Crystal & Space group & Method & Remark & Highest optical phonon frequency at Γ [cm⁻¹] \\
\hline
HfZrN$_2$ (hafnium zirconium nitride) & P4/mmm, #123 & DFT (PBE) & without LO-TO splitting & 498 \\
Na3CaYSe4 & P-43m & DFT (PBEsol) & without LO-TO splitting & 263 \\